Calculated properties

Task: estimate the HSE06 result for Zn-site Cd (Cd_Zn) in rhombohedral ZnIn2SiO6 (space group R-3, No. 148) (sublattice concentration 1/4) (remark: doubtful: it includes the strain energy of another functional's geometry).
Answer: substitution energy 1.22 eV

Q: What does SevenNet-l3i5 (machine-learned potential) give for Cu-site Zn (Zn_Cu) in tetragonal AgCuInGaSe4 (space group I-4, No. 82) (sublattice concentration 1/4)?
A: The substitution energy is -0.66 eV.

Q: What does r2SCAN+D3(BJ)+SOC give for Ta-site Nb (Nb_Ta) in tetragonal TaAs (tantalum arsenide) (space group I41md, No. 109) (sublattice concentration 1/18)?
A: The substitution energy is -0.32 eV.

Q: What does PBEsol give for O-site S (S_O) in rhombohedral La3ScO (lanthanum scandium oxide) (space group R-3m, No. 166) (sublattice concentration 1/7)?
A: The substitution energy is 2.68 eV.